Ga3Rh2Ru (space group P-3m1, trigonal); DFT (r2SCAN); density of states at the Fermi energy: 0.21 per eV per atom